| crystal | symmetry | case | method | result |
|---|---|---|---|---|
| monoclinic Ag<sub>2</sub>CO<sub>3</sub> | - | +1.5% uniaxial strain along [100] | r2SCAN | longest center-to-vertex distance in the C coordination polyhedron 1.301 Å; mean transverse normal strain -0.337 % |
| SrCF | C2/m | -1.5% biaxial strain in the (001) plane | HSE06 | longest center-to-vertex distance in the C coordination polyhedron 1.247 Å; out-of-plane strain normal to (001) 1.359 % |
| C4H2N10O7 | Pc | at 3 GPa | rVV10 | longest center-to-vertex distance in the C coordination polyhedron 1.444 Å; dilatation ΔV/V -10.61 % |
| GeSiCSn | I212121 | - | HSE06 | longest center-to-vertex distance in the C coordination polyhedron 1.931 Å |
| C10H10Cl4N2Pt | C2/m | at 1.5 GPa | r²SCAN+D3(BJ) | longest center-to-vertex distance in the C coordination polyhedron 1.467 Å; dilatation ΔV/V -6.158 % |
| C<sub>9</sub>H<sub>8</sub>BrNO | P-1 | at 6 GPa | r²SCAN+D3(BJ) | longest center-to-vertex distance in the C coordination polyhedron 1.492 Å; dilatation ΔV/V -19.10 % |
| C<sub>12</sub>H<sub>4</sub>Br<sub>4</sub>O<sub>2</sub> | P2<sub>1</sub>/c | at 6 GPa | r²SCAN+D3(BJ) | longest center-to-vertex distance in the C coordination polyhedron 1.456 Å; dilatation ΔV/V -18.79 % |
| C<sub>10</sub>H<sub>18</sub>Br<sub>2</sub>N<sub>4</sub>S<sub>2</sub>Sn | P-1 | at 1 GPa | r²SCAN+D3(BJ) | longest center-to-vertex distance in the C coordination polyhedron 1.349 Å; dilatation ΔV/V -6.710 % |